{"formula": "NiAs-type BaO", "sg": "No. 194", "case": "biaxially strained by -2% in the (101̄0) plane", "xc": "DFT-r2SCAN", "calculated Eg^dir [eV]": 2.854, "expt.": "unstrained BaO (NaCl type, Fm-3m): smallest direct gap = 3.98 eV (single crystal, 2 K, direct gap at X point)"}
{"formula": "tetragonal TiNb₂Al", "sg": "No. 131", "xc": "PBEsol+SOC", "electronic density of states near the Fermi level (within about 0.2 eV) [states/eV per atom]": 1.351}
{"formula": "La2RhIn4Ge2", "sg": "I4/mmm", "xc": "DFT-PBEsol", "electronic density of states near the Fermi level (within about 0.2 eV) [states/eV per atom]": 0.433, "G_VRH [GPa]": 42.58, "polycrystalline Young's modulus (Hill) [GPa]": 107.8, "elastic constant C11 [GPa]": 130.6, "elastic constant C12 [GPa]": 46.72, "elastic constant C13 [GPa]": 45.51}
{"formula": "monoclinic Hf₃Se₄Te₂", "sg": "No. 12", "case": "P = 1.5 GPa", "xc": "rev-vdW-DF2", "electronic density of states near the Fermi level (within about 0.2 eV) [states/eV per atom]": 0.176}
{"formula": "hexagonal Ba₂PtNiSb₂", "sg": "No. 187", "xc": "DFT-PBEsol", "remark": "without LO-TO splitting", "maximum zone-center phonon frequency (no LO-TO splitting) [cm^-1]": 202}
{"formula": "V7Mo2", "sg": "C2/m", "case": "at 4 GPa", "xc": "DFT-r2SCAN", "V/N [Å^3/atom]": 13.5}
{"formula": "tetragonal CsSrBi", "sg": "No. 129", "xc": "DFT-PBEsol", "extinction coefficient κ (λ = 193 nm)": 0.932}
{"formula": "trigonal TlNiAlF₆", "sg": "No. 149", "case": "biaxially strained by +2.4% in the (0001) plane", "xc": "GW (G0W0 from r2SCAN)", "remark": "doubtful: the step to a band edge, which was taken from another method's bands, may not hold here", "calculated Eg [eV]": 7.80}
{"formula": "AgAl2S4", "sg": "P-42m", "xc": "DFT-HSE06", "electronic density of states near the Fermi level (within about 0.2 eV) [states/eV per atom]": 0.507, "G_VRH [GPa]": 14.10, "polycrystalline Young's modulus (Hill) [GPa]": 38.05, "elastic constant C11 [GPa]": 61.10, "elastic constant C12 [GPa]": 49.54, "elastic constant C13 [GPa]": 26.57}
{"formula": "orthorhombic Nb₄Ag", "sg": "No. 69", "xc": "BLYP", "calculated Eg [eV]": 0.00}
{"formula": "trigonal NaMgYI₆", "sg": "No. 149", "xc": "AM05", "remark": "doubtful: it includes the strain energy of another functional's geometry", "ΔEf [eV/atom]": -1.46}
{"formula": "PbZnTe2", "sg": "R3m", "case": "-2% biaxial strain in the (0001) plane", "xc": "r2SCAN+D3(BJ)", "remark": "without LO-TO splitting", "maximum zone-center phonon frequency (no LO-TO splitting) [cm^-1]": 219}